First-principles data

| Compound | Space group | System | Theory | Remark | Result |
|---|---|---|---|---|---|
| diamond cubic Si | Fd-3m | complex formed by a substitutional In impurity and Cr in an interstitial position, charge 0, spin 5/2, about C3v symmetry, nucleus: Si with 4 Si at 2.32 to 2.42 Å and 1 Cr at 2.50 Å, 2.5 Å from the atom with the most spin, mean of 3 alike | DD-PBE0 on HSE06 geometries | - | net unpaired spin inside the atomic Voronoi polyhedron 0.105 electrons |
| o-HfO2 | Pca2_1 | complex formed by a C atom occupying an O lattice site and a F atom occupying an O lattice site, charge +2, spin 1/2, on the O site with 3 Hf at a mean 2.10 Å and the O site with 3 Hf at a mean 2.10 Å, about C1 symmetry, nucleus: Hf with 7 O at 2.04 to 2.21 Å and 1 C at 2.85 Å, 2.85 Å from the atom with the most spin | PBEsol on HSE06 geometries | the electron may be partly the host's own | net unpaired spin inside the atomic Voronoi polyhedron 0.011 electrons |
| 4H-SiC | - | complex formed by a F atom occupying a C lattice site and a vanadium atom occupying a Si lattice site, 4H polytype, charge +1, spin 3/2, on the hexagonal site of C and the quasi-cubic site of Si, about C1 symmetry, nucleus: C with 3 Si at 1.85 to 1.86 Å and 1 V at 2.03 Å, 2.03 Å from the atom with the most spin | r2SCAN on HSE06 geometries | this charge is never the stable one; a state with opposed spins is lower; the ground state is unsure | net unpaired spin inside the atomic Voronoi polyhedron -0.009 electrons |
| α-Al2O3 | R-3c | Mn on Al's site, charge +1, spin 3/2, about C3 symmetry, nucleus: Al with 6 O at 1.85 to 1.96 Å, 3.28 Å from the atom with the most spin, mean of 3 alike | r2SCAN on HSE06 geometries | - | net unpaired spin inside the atomic Voronoi polyhedron 0.003 electrons |
| monoclinic ZrO2 | - | complex formed by an Y atom occupying a Zr lattice site and H in an interstitial position, charge -1, spin 1/2, about C1 symmetry, nucleus: Zr with 7 O at 2.14 to 2.26 Å and 1 H at 2.35 Å, with the most spin | DFT-HSE06 | this charge is never the stable one | net unpaired spin inside the atomic Voronoi polyhedron 0.365 electrons; N_s↑ − N_s↓ in the atom's PAW sphere 0.032 electrons; N_d↑ − N_d↓ in the atom's PAW sphere 0.271 electrons; f-projected spin magnetization within the atom's PAW sphere 0.001 electrons |
| zincblende GaP | - | Cu atom occupying a Ga lattice site, charge 0, spin 1, about C3v symmetry, nucleus: P with 4 Ga at 2.36 to 2.37 Å, 5.98 Å from the atom with the most spin, mean of 3 alike | DD-PBE0 on HSE06 geometries | sensitive to the k-mesh | net unpaired spin inside the atomic Voronoi polyhedron 0.021 electrons |
| wurtzite GaN | P6_3mc | complex formed by a Mn atom occupying a Ga lattice site and a Ga vacancy defect, charge +1, spin 2, about C1 symmetry, nucleus: Mn with 4 N at 1.68 to 1.86 Å, part of the defect and with the most spin | DD-PBE0 on HSE06 geometries | a state with opposed spins is lower; the ground state is unsure | net unpaired spin inside the atomic Voronoi polyhedron 2.039 electrons |
| A-type La2O3 | - | complex formed by an Al atom occupying a La lattice site and a N atom occupying an O lattice site, charge +2, spin 1/2, on the O site with 4 La at a mean 2.39 Å, about C1 symmetry, nucleus: La with 7 O at 2.32 to 2.78 Å, 3.54 Å from the atom with the most spin | r2SCAN on HSE06 geometries | - | net unpaired spin inside the atomic Voronoi polyhedron 0.004 electrons |
| ZrHfO4 | Pc | complex formed by a Ga atom occupying a Hf lattice site and a N atom occupying an O lattice site, polar orthorhombic phase, Hf and Zr in alternate (001) planes, charge +3, spin 1/2, on the O site with 1 Hf and 2 Zr at a mean 2.11 Å, about C1 symmetry, nucleus: Hf with 7 O at 2.09 to 2.27 Å, 2.98 Å from the atom with the most spin | DFT-HSE06 | - | net unpaired spin inside the atomic Voronoi polyhedron 0.006 electrons; p-orbital spin population in the atom's PAW sphere 0.001 electrons; N_d↑ − N_d↓ in the atom's PAW sphere 0.005 electrons |
| HfSiO4 | I41/amd | Fe on Hf's site, charge -1, spin 5/2, about D2d symmetry, nucleus: Hf with 8 O at 2.06 to 2.28 Å, 3.56 Å from the atom with the most spin, mean of 4 alike | r2SCAN on HSE06 geometries | - | net unpaired spin inside the atomic Voronoi polyhedron 0.002 electrons |
| zincblende InP | - | Na atom occupying an In lattice site, charge -1, spin 1/2, about C3v symmetry, nucleus: P with 3 In at 2.50 to 2.51 Å and 1 Na at 2.66 Å, 4.55 Å from the atom with the most spin, mean of 3 alike | DD-PBE0 on HSE06 geometries | - | net unpaired spin inside the atomic Voronoi polyhedron 0.022 electrons |
| α-quartz SiO2 | P3221 | Hf on Si's site next to interstitial Cu, charge 0, spin 1/2, about C1 symmetry, nucleus: Hf with 4 O at 1.93 to 1.98 Å and 1 Cu at 2.61 Å, part of the defect, 2.61 Å from the atom with the most spin | DD-PBE0 on HSE06 geometries | this charge is never the stable one | net unpaired spin inside the atomic Voronoi polyhedron 0.211 electrons |